When ZnGa$_2$SnN$_4$ (space group Pmn2$_1$, No. 31) (light: 520, lifetime: 1, gap: HSE06, bands: semilocal) is calculated with AMSET (on r2SCAN's bands), the electron mobility in the cell is 1996.5 cm²/(V s) and the hole mobility (μ$_h$) of the cell's absorber is 87.5 cm²/(V s).

We ran AMSET (on r2SCAN's bands) on BiAl3Te3 (space group C2221) (light: 520, lifetime: 1, gap: HSE06, bands: semilocal) and found that its electron mobility in the cell is 191.2 cm²/(V s) and its hole mobility (μ$_h$) of the cell's absorber is 105.1 cm²/(V s).

When In4AlP5 (space group I-4) (light: lamp, lifetime: 1, gap: HSE06, bands: semilocal) is calculated with AMSET (on r2SCAN's bands), the electron mobility in the cell is 1645.7 cm²/(V s) and the hole mobility (μ$_h$) of the cell's absorber is 114.8 cm²/(V s).

When ordered Mg$_{0.25}$Zn$_{0.75}$Se (space group Pmn2$_1$, No. 31) is calculated with AMSET (on r2SCAN's bands), the electron mobility in the cell is 316.1 cm²/(V s) and the hole mobility (μ$_h$) of the cell's absorber is 20.5 cm²/(V s).

When PbSn6GeS8 (space group R3) (light: lamp, lifetime: 1, gap: HSE06, bands: semilocal) is calculated with AMSET (on r2SCAN's bands), the electron mobility in the cell is 40.2 cm²/(V s) and the hole mobility (μ$_h$) of the cell's absorber is 53.5 cm²/(V s).

When Pb$_5$HfO$_8$ (space group P2/m, No. 10) (light: 450, lifetime: 1, gap: HSE06, bands: semilocal) is calculated with AMSET (on r2SCAN's bands), the electron mobility in the cell is 18.3 cm²/(V s) and the hole mobility (μ$_h$) of the cell's absorber is 8.6 cm²/(V s).

When KSbO2 (space group C2/c) (light: 405, lifetime: 1, gap: HSE06, bands: semilocal) is calculated with AMSET (on r2SCAN's bands), the electron mobility in the cell is 25.7 cm²/(V s) and the hole mobility (μ$_h$) of the cell's absorber is 3.9 cm²/(V s).

We ran AMSET (on r2SCAN's bands) on BiAsTeSe2 (space group R3m) and found that its electron mobility in the cell is 1116.2 cm²/(V s) and its hole mobility (μ$_h$) of the cell's absorber is 194.5 cm²/(V s).

We ran AMSET (on r2SCAN's bands) on MgSnAsP (space group I2$_1$2$_1$2$_1$, No. 24) (light: sun, lifetime: 1, gap: HSE06, bands: semilocal) and found that its electron mobility in the cell is 1099.9 cm²/(V s) and its hole mobility (μ$_h$) of the cell's absorber is 108.9 cm²/(V s).

When TeS7 (space group P212121) (light: 450, lifetime: 1, gap: HSE06, bands: semilocal) is calculated with AMSET (on r2SCAN's bands), the electron mobility in the cell is 30.2 cm²/(V s) and the hole mobility (μ$_h$) of the cell's absorber is 14.8 cm²/(V s).

We ran AMSET (on r2SCAN's bands) on Sb2S3 (space group Pnma) (light: 638, lifetime: 1, gap: HSE06, bands: semilocal) and found that its electron mobility in the cell is 24.1 cm²/(V s) and its hole mobility (μ$_h$) of the cell's absorber is 29.9 cm²/(V s).

When LiAgAl$_2$Te$_4$ (space group I$\bar{4}$, No. 82) (light: 450, lifetime: 1, gap: HSE06, bands: semilocal) is calculated with AMSET (on r2SCAN's bands), the electron mobility in the cell is 271.6 cm²/(V s) and the hole mobility (μ$_h$) of the cell's absorber is 64.8 cm²/(V s).

When ZnGa$_2$SiAs$_4$ (space group I$\bar{4}$2m, No. 121) (light: sun, lifetime: 1, gap: HSE06, bands: semilocal) is calculated with AMSET (on r2SCAN's bands), the electron mobility in the cell is 1566.4 cm²/(V s) and the hole mobility (μ$_h$) of the cell's absorber is 313.0 cm²/(V s).

We ran AMSET (on r2SCAN's bands) on ThTe$_2$I$_2$ (space group C2/m, No. 12) (light: 520, lifetime: 1, gap: HSE06, bands: semilocal) and found that its electron mobility in the cell is 27.5 cm²/(V s) and its hole mobility (μ$_h$) of the cell's absorber is 4.8 cm²/(V s).

We ran AMSET (on r2SCAN's bands) on Ir$_2$Si$_3$Te$_3$ (space group R$\bar{3}$, No. 148) (light: 520, lifetime: 1, gap: HSE06, bands: semilocal) and found that its electron mobility in the cell is 76.6 cm²/(V s) and its hole mobility (μ$_h$) of the cell's absorber is 560.7 cm²/(V s).

When Na3AcBi2Se4S2 (space group C2/m) (light: 520, lifetime: 1, gap: HSE06, bands: semilocal) is calculated with AMSET (on r2SCAN's bands), the electron mobility in the cell is 4.6 cm²/(V s) and the hole mobility (μ$_h$) of the cell's absorber is 5.9 cm²/(V s).